Computed values

[r2SCAN+rVV10] Ca₃NPo (space group Pm3̄m, #221) (remark: the magnetic order is undecided): largest atomic moment = 0.02 μB, magnetisation = 0.02 T, size of the spin polarisation at Fermi level = 7 %
[r2SCAN meta-GGA] Co2Ni4Zn3 (space group P2/m): largest atomic moment = 2.10 μB, magnetisation = 0.00 T, size of the spin polarisation at Fermi level = 0.0 %, lead of parallel spins over the best other order = -11 meV per magnetic atom
[r2SCAN+rVV10] ClFMn (space group P4/mmm, #123): largest atomic moment = 3.95 μB, magnetisation = 0.00 T, lead of parallel spins over the best other order = -74.6 meV per magnetic atom
[r2SCAN meta-GGA] Mg₂Zr (space group P6₃/mmc, #194): largest atomic moment = 0.86 μB, magnetisation = 0.24 T, size of the spin polarisation at Fermi level = 17 %, lead of parallel spins over the best other order = 54 meV per magnetic atom
[r2SCAN+rVV10] protactinium monocarbide (space group Pmm2, #25): largest atomic moment = 0.21 μB, magnetisation = 0.00 T, size of the spin polarisation at Fermi level = 0.0 %, lead of parallel spins over the best other order = -1 meV per magnetic atom
[r2SCAN meta-GGA] CoFeGe₂Y (space group I4̄m2, #119): largest atomic moment = 2.58 μB, magnetisation = 0.00 T, size of the spin polarisation at Fermi level = 0.0 %, lead of parallel spins over the best other order = -5 meV per magnetic atom
[r2SCAN meta-GGA] GdPPt (space group P6̄m2, #187): largest atomic moment = 7.09 μB, magnetisation = 1.45 T, size of the spin polarisation at Fermi level = 16 %, lead of parallel spins over the best other order = 22 meV per magnetic atom
[r2SCAN meta-GGA] O1-cobalt dioxide (remark: the magnetic order is undecided): largest atomic moment = 0.87 μB, magnetisation = 0.00 T